First-principles data

solid Co(C6H10)(C5H5) (C6H10 has SMILES C=CCCC=C), molecular crystal, space group Pc, 2 formula units per primitive cell, an ordered model of a disordered crystal by rev-vdW-DF2 -> mean Co-C bond length 2.052 Å, shortest intermolecular C-H contact 2.62 Å, shortest intermolecular H-H contact 2.14 Å, shortest intermolecular C-C contact 3.49 Å, shortest intermolecular Co-C contact 3.92 Å
C5H5N adsorbed on clean Ru(0001), non-dissociative adsorption, θ = 0.99 nm⁻² by vdW-DF2 (remark: the same calculation in r2SCAN+rVV10 missed its lab check) -> adsorption energy (negative if bound) -0.81 eV
CH2CCHCCH2(ads) on NiAl(110) with Al/Ni termination by rev-vdW-DF2 -> shortest bond from adsorbate C to surface Ni 2.04 Å, shortest bond from adsorbate C to surface Al 2.00 Å, C-C bond length within the adsorbate 1.44 Å
polar Pca2₁ Hf0.5Zr0.5O2 containing Y on 6.25% of cation sites together with compensating O-site vacancies on 1.56% of O sites, (001) thin film, in-plane biaxial strain +1%, one Hf15Zr15Y2O63 quasirandom supercell, homogeneous ferroelectric switching along the Pbcm path in which O²⁻ penetrates the cation planes by LDA (remark: not checked against measurements) -> switching barrier 146.7 meV per formula unit, energy of the reversed state relative to the start, with the dopants left in place 3.3 meV per formula unit, spontaneous polarization (half the charge switched along c) 66.7 μC/cm²